Calculations on NiSnSb [R-3m] with DFT (PBEsol) yield a bulk elastic modulus of 96 GPa.